Computed values

formula, symmetry, case, theory, remark, Ag local moment for q = -2 (PAW sphere) [μ_B]
hafnium silicate, "I41/amd, No. 141", silver substitutional on silicon (AgSi), DFT-r2SCAN, the spin is unsure, 0.45